Formula, Symmetry, Case, Theory, Net magnetic moment [μB per atom]
MnFe2, P-3m1, +0.75% biaxial strain in the (0001) plane, DFT (LDA), 1.62